Calculated properties

Task: estimate the r2SCAN result for migration of W along a Σ3 [1-10](112) symmetric tilt grain boundary in fcc-Rh (remark: this method missed its lab check).
Answer: solute segregation energy from the preferred site in bulk rhodium (negative for binding) -0.06 eV